LAK on r2SCAN geometries predicts that an O atom (bonded to 2 In and 1 Ga; 3.21 Å from the defect) at interstitial H (charge +1; as a hydroxyl; nearest metals Ga at 2.5 Å, In at 2.8 Å, In at 2.9 Å, In at 3.0 Å and In at 3.0 Å) in underdense amorphous InGaZnO₄ of density 4.75 g/cm³ (remark: such values missed their lab check; a learned potential made the glass; includes a lasting rearrangement of the glass) has an oxygen-17 quadrupolar coupling C_Q of 2.92 MHz.

optB88-vdW//r2SCAN+rVV10 predicts that the reaction Mo(cht)(CO)3 → Mo(cht)(CO)2* + CO* (Mo(cht)(CO)3 = tricarbonyl(cycloheptatriene)molybdenum) on Pt (111), bare (supercell area of 1.07 nm²) (remark: r2SCAN+rVV10 missed its lab check on barriers; its electronic state is in doubt) has a ΔE‡ relative to the separated reactants of -2.86 eV.

CCSD(T)//ωB97X-D3(BJ) predicts that the gas-phase dissociation SeO2(OH) → SeO(OH) + O (remark: not checked against measurements) has a bond dissociation energy at 0 K of 2.57 eV.

HSE06 ΔSCF on r2SCAN+rVV10 geometries gives a C atom (in C3H7Cl2Si; bonded to 2 H, C and Si) of reacted Si(nPr)Cl3 (split into C3H7Cl2Si (on Hf and O) and Cl (on Hf)) on hydroxylated monoclinic HfO2(-111), with 2.3 terminal OH and 2.3 bridging OH per nm² (coverage 0.76 per nm²) (remark: not checked against measurements; other products may be lower) a core-level C 1s binding-energy shift (relative to C bonded to 2 H, C and Si in gaseous Si(nPr)Cl3) of -1.33 eV.

r2SCAN+rVV10 predicts that an adsorbed Ru monomer on Cu(111) stretched biaxially by 1.5% has a nearest Cu neighbor distance in the transition-state geometry of the most favorable hop of 2.39 Å, an elevation above the unadsorbed surface's outermost atom at the activated state of the easiest hop of 1.84 Å, a q_Bader(TS), lowest-barrier hop of 0.08 e and a size of the adatom's Hirshfeld spin moment at the activated state of the easiest hop of 2.59 μB.

HSE06 ΔSCF on r2SCAN+rVV10 geometries predicts that a C atom (bonded to 3 H and C) of intact adsorbed BuOH on dried amorphous SiO2, with strained, exposed Si and 1.4 free OH per nm² (coverage 0.69 per nm²) (remark: its lab check passed, but had no case like this; one small patch, and a learned potential made the glass; the surface is metastable, as it has a lower form) has a C 1s binding energy (referenced to the vacuum level of the adsorbate-free surface, calibrated to one measured line) of 290.56 eV.

transition-state theory on r2SCAN+rVV10 with PBEsol's prefactor gives an individual Ti adatom on top of the second pseudomorphic Ti layer on Ta(110) (remark: not checked against measurements; the added element's arrangement is assumed) a Γ_hop per path in the second easiest direction at 25 °C of 4.4e+06 s⁻¹, a Γ_hop per path in the second easiest direction at 100 °C of 5.3e+07 s⁻¹, a Γ_hop per path in the second easiest direction at 250 °C of 9e+08 s⁻¹ and a Γ_hop per path in the second easiest direction at 400 °C of 4.4e+09 s⁻¹.

B3LYP-D4/C-PCM with 12 explicit outer waters gives [MoO₂(C₂HO₄)₂(H₂O)₂]⁰(aq) (octahedral, singlet, ligand bound by 2 carboxyl O, protonated at carboxyl O ×2; ligand, in any protonation state: oxalate) (remark: a species often fell apart among outer waters) an average Mo–O(carboxyl) bond length of 1.996 Å, a mean Mo–O(oxido) bond length of 1.695 Å, an average Mo–O_w bond distance of 2.262 Å, a no. of H-bonds donated to outer H₂O of 5 and a number of H-bonds accepted from outer-shell waters of 5.

HSE06 hybrid DFT predicts that O vacancy with added N near the amorphous Al₂O₃/amorphous InGaZnO₄ interface (at a depth of 2.4 Å in amorphous InGaZnO₄ from interface 1) (remark: one site in one model; shallow levels aren't counted; a nearby site is lower; a lower state of another sort isn't counted; includes a wider rearrangement of the stack; its depth differs with its charge) has a stable charge state at the VBM of amorphous InGaZnO₄ of 3 e and an equilibrium charge state at E_F = E_C in a-InGaZnO₄ of -1 e.

r2SCAN meta-GGA gives a Zn atom (bonded to 4 O; 3.87 Å from the defect) at an O vacancy (charge +2; the missing O was bonded to 1 Ga and 2 Zn; nearest metals Zn at 2.4 Å, Zn at 2.6 Å, Ga at 2.8 Å, Ga at 3.4 Å and Ga at 3.4 Å) in amorphous InGaZnO_x (In/Ga/Zn molar ratio 1/3/2) (remark: not checked against measurements; a learned potential made the glass; without the cell's charged background, about 0.2 eV higher per unit of positive charge; with the core hole its sign may differ) an initial-state chemical shift of the Zn 1s binding energy from its mean in the defect-free film of 0.11 eV and an initial-state chemical shift of the Zn 1s XPS binding energy from the same atom's defect-free value of -0.17 eV.

B2GP-PLYP-D3(BJ)//ωB97X-D3(BJ) predicts that the gas-phase dissociative electron attachment e⁻ + Zn(OH)(hfac) → Zn(hfac)⁻ + OH (hfac: hexafluoroacetylacetonato) (remark: not checked against measurements) has a 0 K thermochemical threshold energy of 1.72 eV.

transition-state theory on r2SCAN+rVV10 gives the reaction Ta-N + H2O → Ta-OH + H-N of one molecule with one Ta-N bond in amorphous Ta₃N₅ network (for cleavage of one 2.06 Å bond selected for a low transition-state energy, where the attacked Ta has 6 N neighbors and the departing N has 3 Ta neighbors, with angles of 103° and 119° to the bond at that N) (remark: not checked against measurements; a learned potential made the glass; other bonds change too; may be several orders of magnitude too high; the search is unsure in glasses with a metal; the attacked bond doesn't fully break; no tunnelling or back reaction) a log10 per-bond rate (s⁻¹, equilibrated with 1 bar of gas, 25 °C) of 8.8.